Task: estimate the r2SCAN result for monoclinic ordered H3In0.5Ga0.5NF3 (Cm) (+2% (001) biaxial strain).
Answer: computed E_g^dir 5.574 eV

Task: estimate the HSE06 result for trigonal ordered PbSe0.8Te0.2 (P-3m1).
Answer: computed E_g^dir 1.240 eV